First-principles data

| compound | symmetry | method | result |
|---|---|---|---|
| Hf4Zr6AlVN12 | #5 | GGA-PBEsol | avg. distance from V to its 6 NNs 2.198 Å; avg. distance from Al to its 6 NNs 2.112 Å |
| TaV2C3 | #71 | GGA-PBE | avg. distance from V to its 6 NNs 2.129 Å |